PBEsol on HSE06 geometries run on low quartz (SiO2), Cr_Si, charge -2, spin 2, about C2 symmetry, nucleus: O with 2 Si at 1.60 to 1.63 Å, 3.47 Å from the atom with the most spin, mean of 2 alike finished: ¹⁷O Fermi contact term = -0.49 MHz, axial component of the ¹⁷O hyperfine tensor, (A∥ − A_iso)/2 = -0.26 MHz, ¹⁷O quadrupolar coupling constant CQ = -5.11 MHz, atomic spin population (Voronoi partitioning) = 0.006 electrons
binary-encounter-Bethe (BEB) theory on Hartree-Fock orbitals with an ωB97M-V threshold run on gaseous FeMe2, name: dimethyliron (remark: not checked against measurements; Hartree-Fock's electronic state may differ from DFT's) finished: maximum total electron ionization cross section σ_max = 9.71 Å², peak position of the electron-impact ionization cross section = 73 eV